First-principles data

Compound  Space group  Case  Theory  Remark  Net spin moment of the cell [μB]  Largest spin moment on one atom [μB]
Ca2Ga2O5  Ima2, no. 46  Zn(Ga) center (6-fold site), 1/8 substitution  LDA  doubtful  0.195  0.032
pyrochlore La2O7Zr2  -  Fe(Zr) center, 1/8 substitution  r²SCAN  -  4  3.351
AlN6Sc5  Pmmm, no. 47  V(Al)^× center, 48 atoms/cell  LDA  doubtful  0.004  0.000
ClFeO3Sr2  P4/nmm, no. 129  N(O) center (next to 1 Fe), 16.7% N doping  HSE06  -  9  4.159
RbICl  P-1  Ba substituting for Rb, 1 in 10  AM05  -  1  0.280
Cl2Co3O10Se4  C2/m, no. 12  In(Co) center (site 1 of 2), 1/6 substitution  r2SCAN+rVV10  -  14  2.584
N2Si  Pa-3, no. 205  Ru(Si) center, 12.5% Ru doping  AM05  doubtful: the moment doesn't fit the electron count, so bands are partly filled on this k-mesh  1.553  1.076
AgCl6KOs  P312, no. 149  Se(Cl) center, 1/18 substitution  r²SCAN  -  5  1.264
rutile (O2Ti)  -  Sr(Ti) center, 1/16 substitution  r2SCAN+D3(BJ)  doubtful: the cell isn't fully relaxed  0.908  0.691
gamma-InSe  R3m, no. 160  Li(Se) center (site 1 of 2), 1/14 substitution  r2SCAN+rVV10  doubtful  0.250  0.019
scheelite GeO4Zr  -  Mn(Ge) center, 12.5% Mn doping  r²SCAN  -  3  2.494
AuKPRb  Amm2, no. 38  V(Au)^× center, 32 atoms/cell  TASK  -  0.963  0.138
AlAs3In7Sb5  P3m1, no. 156  Sn(Al) center, 1/4 substitution  LDA  doubtful: the moment doesn't fit the electron count, so bands are partly filled on this k-mesh  0.701  0.176
Al6C3N2  R-3m  Nb substituting for Al (next to 1 N), 1 in 24  r²SCAN  doubtful: the moment doesn't fit the electron count, so bands are partly filled on this k-mesh  1.896  0.648
NbO5V  Pnma, no. 62  Ga(V) center, 1/4 substitution  r²SCAN  doubtful: the moment doesn't fit the electron count, so bands are partly filled on this k-mesh  1.5  0.312
β-Ga2O3  -  Ni(Ga) center (6-fold site), 8.33% Ni doping  r²SCAN  -  1  0.875
Ba3O7Sn2  I4/mmm, no. 139  Bi(Sn) center, 1/4 substitution  r²SCAN  doubtful  0.375  0.075
Bi2Ge2STe4  R3m, no. 160  V(Ge)^× center (next to 3 Te), 36 atoms/cell  mBEEF  doubtful  0.219  0.045
In4P3Sb  P1, no. 1  Sn(In) center (site 1 of 8), 1/16 substitution  r2SCAN+rVV10  doubtful  0.335  0.051
MgV2O2F8  -  neutral V vacancy in a sheet, 26-atom cell  PBEsol  -  1  0.356
wolframite-type ScTaO4  P2/c  Hf substituting for Ta, 1 in 4  BEEF-vdW  -  1  0.121
HgSiTe4Tl2  I-42m, no. 121  V(Hg)^× center, 32 atoms/cell  LDA  doubtful: the moment doesn't fit the electron count, so bands are partly filled on this k-mesh  1.037  0.194
Mg2O4Si  Fd-3m, no. 227  Ir(Si) center, 1/4 substitution  r2SCAN+rVV10  -  1  0.505
InAl2BN4  P-42m  Ti substituting for In, 1 in 8  r²SCAN  -  0.926  0.047